First-principles data

When zinc-blende InSb (F-43m) is calculated with PET-MAD-S 1.6 (machine-learned potential), the relative energy E_rel (reference: C2/m structure) is -366.6 meV per atom. We ran MS-PBEl on CoGe (P6₃/mmc) (starting from the P63/mmc structure) (remark: doubtful: it includes the strain energy of another functional's geometry) and found that its relative energy E_rel (reference: C2/m structure) is 67.97 meV per atom. When Sc2O3 (R-3c) is calculated with LDA (remark: doubtful: it includes the strain energy of another functional's geometry), the relative energy E_rel (reference: C2/m structure) is -45.86 meV per atom. We ran SevenNet-l3i5 (machine-learned potential) on Nb₃Cr (Immm) and found that its relative energy E_rel (reference: C2/m structure) is 0.00 meV per atom.